According to r2SCAN+rVV10, a neutral Cu interstitial in In4Ga3N7 (R3m) (42-atom cell, from the pure elements) has a defect formation energy of 3.28 eV. According to optB88-vdW, a substitutional Sn impurity at the Ga site in intermetallic InGa2 (Fd-3m) (1 in every 16 substituted) (remark: doubtful: it includes the strain energy of another functional's geometry) has a substitution energy E_sub of -0.02 eV. At the optB88-vdW level, a substitutional W impurity at the Ta site in intermetallic Ti3Ta2NbRu6 (P-3m1) (1 in every 8 substituted) shows a density of states N(E) averaged over approximately EF ± 0.4 eV of 1.119 states/eV per atom. According to rVV10, the neutral Se vacancy (site 3 of 3) in ordered NbWS2.5Se1.5 (Cm) (24-atom simulation cell) has a density of states N(E) averaged over approximately EF ± 0.4 eV of 0.487 states/eV per atom.